Computed values

C11b Cr₂Al in I4/mmm by TM => near-Fermi-level density of states (DOS, window half-width ≈ 0.2 eV) 0.827 states/eV per atom, ⟨vF⟩ 2.829 10⁵ m/s
tetragonal Pt₃Ni in P4/mmm by AM05 => near-Fermi-level density of states (DOS, window half-width ≈ 0.2 eV) 1.583 states/eV per atom, ⟨vF⟩ 3.162 10⁵ m/s, electron spin polarization in an energy window around EF -21.13 %, maximum atom-resolved spin moment 0.715 μ_B
gamma-manganese sulfide, under 3 GPa by DFT-PBEsol (remark: not the ground state) => near-Fermi-level density of states (DOS, window half-width ≈ 0.2 eV) 0.697 states/eV per atom, ⟨vF⟩ 2.253 10⁵ m/s, electron spin polarization in an energy window around EF -40.06 %, maximum atom-resolved spin moment 4.110 μ_B, spin-orbit-induced magnetic anisotropy energy (positive for an easy axis) -0.007 meV atom⁻¹, MCA energy density (+ easy axis, − easy plane) -0.056 MJ/m³; vs experimental value: MnS (wurtzite, P63mc) at ambient pressure: ordered moment = 5 μB (for Mn)
Sc2Ru4GaTl in P4/mmm by DFT-HSE06 => near-Fermi-level density of states (DOS, window half-width ≈ 0.2 eV) 0.681 states/eV per atom
monoclinic ordered In₂S₀.₅Se₂.₅ in C2/m by DFT-PBEsol => near-Fermi-level density of states (DOS, window half-width ≈ 0.2 eV) 0.104 states/eV per atom
cubic TiCo in Pm-3m by rev-vdW-DF2 => near-Fermi-level density of states (DOS, window half-width ≈ 0.2 eV) 1.226 states/eV per atom, ⟨vF⟩ 3.171 10⁵ m/s, electron spin polarization in an energy window around EF 5.47 %, maximum atom-resolved spin moment 0.660 μ_B
CaCuO2 in Cmmm, +1.5% biaxial strain in the (010) plane by OFR2 => near-Fermi-level density of states (DOS, window half-width ≈ 0.2 eV) 0.271 states/eV per atom
orthorhombic Rh₃NiAl₆ in Amm2 by HISS => near-Fermi-level density of states (DOS, window half-width ≈ 0.2 eV) 0.338 states/eV per atom
orthorhombic Mn₃Ga in Pmm2 by DFT-r2SCAN => near-Fermi-level density of states (DOS, window half-width ≈ 0.2 eV) 0.663 states/eV per atom, ⟨vF⟩ 3.511 10⁵ m/s, electron spin polarization in an energy window around EF -44.79 %, G_Hill 54.46 GPa, polycrystalline Young's modulus (Hill) 132.9 GPa, maximum atom-resolved spin moment 3.724 μ_B; vs experimental value: Mn3Ga (D0_22, I4/mmm): ordered moment = 3.29 μB (for Mn, 2b site, total magnitude, tilted 21 deg from c-axis, neutron diffraction)
cubic MgScIr₄ in F-43m by PBEsol+SOC => near-Fermi-level density of states (DOS, window half-width ≈ 0.2 eV) 0.921 states/eV per atom
trigonal Co₂NiAl₃ in P3m1 by DFT-PBEsol => near-Fermi-level density of states (DOS, window half-width ≈ 0.2 eV) 0.847 states/eV per atom, electron spin polarization in an energy window around EF -42.57 %, maximum atom-resolved spin moment 1.744 μ_B, spin-orbit-induced magnetic anisotropy energy (positive for an easy axis) 0.031 meV atom⁻¹, MCA energy density (+ easy axis, − easy plane) 0.388 MJ/m³, orbital magnetic moment μL of the most magnetic species 0.085 μ_B
ZrPt6Cu in P4/mmm, at 4 GPa by DFT-PBEsol => near-Fermi-level density of states (DOS, window half-width ≈ 0.2 eV) 0.832 states/eV per atom